DLPNO-CCSD(T)/CBS//B3LYP-D4 plus ωB97M-V/SMD solvation gives the aqueous cleavage of the Si-N bond of SiF3-N(SiH3)2 (a cluster model of silicon nitride) by HCl (3 further explicit waters, etchant at 1 mol/L, its parts already together, associative path) (remark: this method missed its lab check) a relative Gibbs energy of intermediate 3 (adduct, 25 °C, separated reactants = 0) of 19.3 kJ mol⁻¹, a Gibbs energy of the fourth transition state relative to the separated reactants (Si-Cl forms and H transfer, 25 °C) of 62.3 kJ/mol, a ΔG(separated reactants → adduct Int4) at 25 °C of 46.8 kJ mol⁻¹, a relative Gibbs energy of transition state 5 (Si–N scission, 25 °C, separated reactants = 0) of 55.5 kJ mol⁻¹ and a product-complex free energy at 25 °C, referenced to the free reactants of 6.4 kJ mol⁻¹.

PBE0-D3(BJ)/SMD//B3LYP-D4 gives the aqueous cleavage of the Hf-N bond of Hf(NH2)3-NHHf(NH2)3 (a cluster model of a nitrogen-rich nitride of Hf) by H2O2 (keeping its O-O bond) (3 additional explicit water molecules, 1 M etchant, pathway in which the metal first binds the incoming group) (remark: this method missed its lab check; the change with temperature is unreliable; rough, as its top isn't a saddle; the metal has fewer neighbors than in many solids, so may react far more easily than its film; the metal may hold too few waters; ωB97M-V's barriers on metals are below measured ones; forms with a further bridge, which can be much lower, were left out) a log10(k_Eyring/s⁻¹) per bond at 80 °C with 1 mol/L etchant of 6.0.

harmonic transition-state theory on RPBE//rev-vdW-DF2 predicts that the elementary step CH3CH(CH3)NH* + * → CH3CH(CH3)N* + H* on NiSi2(111) with Si termination has a log10 of the forward rate constant in s⁻¹ at 200 °C of -6.1, a log10 of the forward rate constant in s⁻¹ at 300 °C of -2.9, a log10 of the forward rate constant in s⁻¹ at 400 °C of -0.6 and a log10 of the reverse rate constant in s⁻¹ at 300 °C, per site at unit coverages of 7.5.

ωB97M-V//ωB97X-D3(BJ) gives the gas-phase dissociation CF3NO⁺ → CF3 + NO⁺ (parent molecule: trifluoronitrosomethane) (remark: not checked against measurements) a fragmentation energy at 0 K of 1.23 eV.

optB88-vdW//rev-vdW-DF2 gives the decomposition of adsorbed SiH3N(C(CH3)(NCH(CH3)2))(CH(CH3)2) to adsorbed SiH2N(C(CH3)(NCH(CH3)2))(CH(CH3)2) and an adsorbed hydrogen atom on the Ni termination of δ-Ni2Si(100) (indexed with b < a < c) (remark: not checked against measurements) a ΔE of reaction with adsorbates at infinite separation of -0.22 eV.

transition-state theory on PBE0-D3(BJ) on r2SCAN+rVV10 geometries predicts that one Ne atom in non-crystalline Nb2O5 (remark: not checked against measurements; a learned potential made the glass; uncertain by an order of magnitude or more; a real film may be far more permeable; in some cells the top is approximate, as no saddle converged) has a log10 of the permeability coefficient in mol/(m·s·Pa) at infinite dilution and 25 °C, median over 5 simulation cells of -31.9, a log10 of the permeability coefficient in mol/(m·s·Pa) at infinite dilution and 200 °C, median over 5 simulation cells of -25.1 and a log10 of the permeability coefficient in mol/(m·s·Pa) at infinite dilution and 400 °C, median over 5 simulation cells of -21.7.

r2SCAN + one-dimensional multiphonon theory with HSE06 coupling predicts that substitutional Ge on the N site (Ge(N)) in β-Si3N4 (3-fold Si-coordinated N site, mean distance 1.74 Å, total magnetic moment 0 μB for q = +3 and 1 μB for q = +2, metastable configuration for q = +2) (remark: it has rearranged away from the named sites; one charge is never the lowest (negative U); the repulsion is overstated; such values missed their lab check badly, and real capture can be far faster) has a direct nonradiative multiphonon hole capture cross section at room temperature, initial charge state +2 of 1.3e-23 cm².

LDA on r2SCAN+rVV10 geometries predicts that a substrate-free Hf0.5Zr0.5O2 film with a thickness of 4 cation layers, cut parallel to the (011) plane of the polar Pca21 crystal (polar c axis, layer-by-layer Hf/Zr ordering, no adsorbates) (remark: not checked against measurements; it may have no barrier to the lower form; only metastable) has an E_vac(P+ face) − E_vac(P− face) of -0.45 eV.

HSE06 on r2SCAN geometries gives the (111) coherent twin boundary in C in Fd-3m (εxx = εyy = −2% with x and y in the plane, one per 35 Å in a periodic cell) (remark: not checked against measurements; a shift away from the gap comes only from the repetition) a calculated band gap reduction of -0.040 eV, a VBM shift relative to the perfect crystal of 0.019 eV and a conduction band offset relative to the perfect crystal (positive upward) of 0.059 eV.

DFT (r2SCAN) predicts that Ta on Al's site in alpha-AlF3 in R-3c has a Bader charge of the Ta atom in charge state +2 of 3.36 e, a Bader charge of the Ta atom in charge state +1 of 2.88 e, a Bader charge of the Ta atom in charge state 0 of 2.31 e, a Bader charge of the Ta atom in charge state -1 of 1.66 e and a Bader charge of the Ta atom in charge state -2 of 1.16 e.

r2SCAN+rVV10//rev-vdW-DF2 predicts that Zn(C2H5)F(ads) → Zn(C2H5)(ads) + F(ads) on the W(110) surface (remark: the same calculation in rev-vdW-DF2 missed its lab check; no saddle, as the path falls straight to the products; the top lies below the separated reactants or products) has an apparent activation energy along the proposed path, relative to the reactant in the gas phase of -2.44 eV.

DFT (r2SCAN) gives an O atom (neighbours Ga at 1.87 Å (which has 4 O), Ga at 1.88 Å (4 O), Zn at 1.99 Å (4 O); 3.12 Å from the defect) at interstitial H (charge -1; as H on metal; nearest metals Ga at 1.5 Å, Zn at 2.7 Å, Ga at 2.8 Å, Ga at 3.0 Å and In at 3.0 Å) in InGaZnO4 (amorphous, low density, 5.24 g/cm³) (remark: such values missed their lab check; a learned potential made the glass; usually not the lowest form at this charge) a ¹⁷O quadrupole coupling constant (C_Q) of 4.37 MHz and an electric-field-gradient (EFG) asymmetry η of 0.61.